First-principles data

In5Sn2 (C2/m), neutral H interstitial, 28-atom cell, In-rich by GGA-PBEsol → E$_f$ 0.75 eV
CaTa$_2$O$_6$ (calcium metatantalate) (C2/m, no. 12), neutral calcium vacancy, 36-atom cell, from the pure elements by GGA-PBEsol → E$_f$ 11.48 eV
BaPd$_2$Bi$_3$ (R-3m, no. 166), neutral palladium vacancy (next to 6 Bi), 24-atom cell, from the pure elements by GGA-PBEsol → E$_f$ 1.37 eV
SrTa$_2$Nb$_2$O$_6$ (P4/mmm, no. 123), neutral oxygen vacancy (2-fold site), 33-atom cell, from the pure elements by r²SCAN+rVV10 → E$_f$ 5.80 eV